First-principles data

| crystal | case | method | remark | result |
|---|---|---|---|---|
| the gas-phase protolysis Ta(CH3)(NH2)2Cl2 + NH3 → Ta(NH2)3Cl2 + CH4 | - | ωB97X-D3(BJ) | - | activation entropy ΔS‡ at 298 K and 1 bar for the singlet pathway from isolated reactants -176.1 J/(mol K); ZPE contribution to ΔH‡ relative to the separated reactants on the singlet surface 2.1 kJ mol⁻¹ |
| the gas-phase silylation Al(N(CH3)2)3 + Si2H6 → Al(N(CH3)2)2(SiH3) + SiH3N(CH3)2 | - | ωB97X-D3(BJ) | - | activation entropy ΔS‡ at 298 K and 1 bar for the singlet pathway from isolated reactants -180.9 J/(mol K); ZPE contribution to ΔH‡ relative to the separated reactants on the singlet surface 9.8 kJ mol⁻¹ |
| gas-phase protolysis MoO2(acac)2 + (CH3)3CNH2 → MoO2((CH3)3CNH)(acac) + Hacac | Hacac: acetylacetone (enol), acac: acetylacetonate | ωB97X-D3(BJ) | - | activation entropy ΔS‡ at 298 K and 1 bar for the singlet pathway from isolated reactants -200.0 J/(mol K); ZPE contribution to ΔH‡ relative to the separated reactants on the singlet surface 0.6 kJ mol⁻¹ |
| AlH(CH3)2 + CF3 → AlH(CH2)(CH3) + CHF3 (abstraction, gas phase) | - | ωB97X-D3(BJ) | - | entropy change from separated reactants to the transition state on the doublet potential energy surface at 298 K and 1 bar -160.2 J/(mol K); ZPE correction to the doublet barrier height measured from the isolated reactants -8.3 kJ mol⁻¹ |
| gas-phase reaction SiF3OH + H2O → SiF2(OH)2 + HF | - | ωB97X-D3(BJ) | - | activation entropy ΔS‡ at 298 K and 1 bar for the singlet pathway from isolated reactants -163.9 J/(mol K); ZPE contribution to ΔH‡ relative to the separated reactants on the singlet surface 4.5 kJ mol⁻¹ |
| the gas-phase abstraction Nb(CH3O)5 + O → Nb(CH3O)4(HCHO) + OH | - | ωB97X-D3(BJ) | - | Δ‡S at 298 K and 1 bar (triplet path, vs. separated reactants) -144.1 J/(mol K); zero-point component of ΔH‡ for the S = 1 pathway vs. separated reactants -7.5 kJ mol⁻¹ |
| gas-phase reaction RuCl3F + HF → RuCl2F2 + HCl | - | ωB97X-D3(BJ) | a ground state's spin is unsure; spin-contaminated | activation entropy ΔS‡ at 298 K and 1 bar for the singlet pathway from isolated reactants -141.4 J/(mol K); ZPE contribution to ΔH‡ relative to the separated reactants on the singlet surface -3.2 kJ mol⁻¹ |
| the gas-phase protolysis NiH(tmeda)Cl + H2 → NiH2(tmeda) + HCl | tmeda: tetramethylethylenediamine | ωB97X-D3(BJ) | a ground state's spin is unsure | activation entropy ΔS‡ at 298 K and 1 bar for the singlet pathway from isolated reactants -138.1 J/(mol K); ZPE contribution to ΔH‡ relative to the separated reactants on the singlet surface 11.4 kJ mol⁻¹ |
| the gas-phase protolysis Rh(EtCp)(CO)2 + HCOOH → Rh(HCOO)(CO)2 + EtCpH | EtCpH: 1-ethylcyclopentadiene | ωB97X-D3(BJ) | - | activation entropy ΔS‡ at 298 K and 1 bar for the singlet pathway from isolated reactants -177.3 J/(mol K); ZPE contribution to ΔH‡ relative to the separated reactants on the singlet surface -11.5 kJ mol⁻¹ |